With DFT-r2SCAN, we obtain for RuAgCo in P3m1, no. 156 (on the lattice of RuIrCo) a magnetic moment per atom of 0.6 μ_B/atom.
With EV93, we obtain for Co<sub>2</sub>V<sub>2</sub>O<sub>7</sub> in C2/c, no. 15 a magnetic moment per atom of 0.5 μ_B/atom.
Calculations on FePt<sub>4</sub>Zn in P4/mmm, no. 123 (-4.5% biaxial strain in the (001) plane) with AM05 yield a magnetic moment per atom of 0.6 μ_B/atom.
Calculations on Cr<sub>2</sub>TaHfC<sub>4</sub> in P2/m, no. 10 with DFT-HSE06 (remark: not the ground state) yield a magnetic moment per atom of 0.6 μ_B/atom.
Calculations on CoPt<sub>2</sub>Cu<sub>2</sub> in P-3m1, no. 164 (-2.4% uniaxial strain along [0001]) with DFT-PBEsol yield a magnetic moment per atom of 0.4 μ_B/atom.
With PBEsol+SOC, we obtain for D03 Fe<sub>3</sub>Al (+1.5% uniaxial strain along [110]) a magnetic moment per atom of 1.5 μ_B/atom. In the lab, unstrained Fe3Al (Fm-3m) shows a saturation moment per atom of 1.3 μB.
With DFT-r2SCAN, we obtain for Mn<sub>3</sub>WO<sub>6</sub> in R-3, no. 148 (remark: not the ground state) a magnetic moment per atom of 1.5 μ_B/atom.
With DFT (LDA), we obtain for KTlRuF<sub>6</sub> in F-43m, no. 216 a magnetic moment per atom of 0.2 μ_B/atom.
Calculations on Ti2FeNi9 in P4/mmm with DFT-HSE06 yield a magnetic moment per atom of 0.5 μ_B/atom.
Calculations on trigonal Ta2ReS4Se2 in P3m1 with r2SCAN+D3(BJ) (remark: doubtful: the run may have ended in a false, metastable or unconverged electronic or spin state) yield a magnetic moment per atom of 0.1 μ_B/atom.
Calculations on Ru<sub>3</sub>Co<sub>3</sub>Pt<sub>2</sub>Ni<sub>2</sub> in P4mm, no. 99 with DFT-r2SCAN yield a magnetic moment per atom of 0.6 μ_B/atom.
With OFR2, we obtain for Rb<sub>2</sub>NiF<sub>5</sub> in P4/mmm, no. 123 (spins ferromagnetic) a magnetic moment per atom of 0.1 μ_B/atom.
Calculations on CaSb<sub>2</sub>RuO<sub>6</sub> in R3, no. 146 (-4.5% uniaxial strain along [0001], other dimensions held) with DFT-r2SCAN yield a magnetic moment per atom of 0.2 μ_B/atom.
With DFT-PBEsol, we obtain for Na2NiSnO4 in P2/m (spins up-up-down) a magnetic moment per atom of 0.1 μ_B/atom.
With DFT-r2SCAN, we obtain for Mn<sub>3</sub>Co<sub>4</sub>Pd in P-4m2, no. 115 (remark: doubtful) a magnetic moment per atom of 0.8 μ_B/atom.
Calculations on Co8Ni in I4/mmm with DFT-HSE06 yield a magnetic moment per atom of 1.8 μ_B/atom.
With LDA (VWN), we obtain for Tm<sub>2</sub>O<sub>2</sub>Se in P-3m1, no. 164 a magnetic moment per atom of 0.8 μ_B/atom.
Calculations on Sc<sub>4</sub>ZrFe<sub>5</sub> in P4/mmm, no. 123 with HSEsol yield a magnetic moment per atom of 0.9 μ_B/atom.
With DFT-HSE06, we obtain for KNp<sub>2</sub>Te<sub>6</sub> in Immm, no. 71 (+1% biaxial strain in the (001) plane) (remark: doubtful: the k-points may have missed a band edge, or a crossing of bands) a magnetic moment per atom of 0.8 μ_B/atom.
Calculations on MnFe<sub>4</sub>Co<sub>4</sub>Ni in P4mm, no. 99 (+3% uniaxial strain along [110]) with DFT-PBEsol yield a magnetic moment per atom of 1.5 μ_B/atom.
Calculations on Co2Cu5Ni5 in C2/m (on the lattice of Co2Pt5Ni5) with DFT-PBEsol yield a magnetic moment per atom of 0.5 μ_B/atom.
With LDA (VWN), we obtain for CdCoO<sub>2</sub> in P4/mmm, no. 123 a magnetic moment per atom of 0.7 μ_B/atom.
Calculations on GdSiO in R-3m, no. 166 with DFT-r2SCAN yield a magnetic moment per atom of 2.3 μ_B/atom.
With DFT-PBEsol, we obtain for Sr<sub>2</sub>NiO<sub>3</sub>F in P4/nmm, no. 129 a magnetic moment per atom of 0.1 μ_B/atom.
Calculations on BaAg<sub>2</sub>MnO<sub>4</sub> in I222, no. 23 with DFT-PBEsol yield a magnetic moment per atom of 0.4 μ_B/atom.
Calculations on MnGa4 in Im-3m (+2% biaxial strain in the (110) plane, other dimensions held) with DFT (LDA) (remark: not the ground state) yield a magnetic moment per atom of 0.1 μ_B/atom.
Calculations on VFe<sub>2</sub>Pt<sub>2</sub> in C2/m, no. 12 (+2% uniaxial strain along [010], other dimensions held) with DFT-PBEsol (remark: doubtful) yield a magnetic moment per atom of 0.9 μ_B/atom.
With DFT-r2SCAN, we obtain for Fe<sub>4</sub>Co<sub>3</sub>PdB<sub>4</sub> in Amm2, no. 38 a magnetic moment per atom of 1.1 μ_B/atom.
With LDA (VWN), we obtain for GdSc<sub>2</sub>ZnN in P4/mmm, no. 123 a magnetic moment per atom of 1.5 μ_B/atom.
With LDA (VWN), we obtain for PdNi<sub>2</sub>Al in P4/mmm, no. 123 a magnetic moment per atom of 0.1 μ_B/atom.
With DFT-HSE06, we obtain for V<sub>4</sub>S<sub>2</sub>Te<sub>3</sub>Se<sub>3</sub> in Pm, no. 6 a magnetic moment per atom of 0.3 μ_B/atom.
Calculations on Zr<sub>3</sub>Co<sub>3</sub>Zn<sub>2</sub>Hg in Amm2, no. 38 (-1.5% biaxial strain in the (001) plane) with HISS yield a magnetic moment per atom of 0.4 μ_B/atom.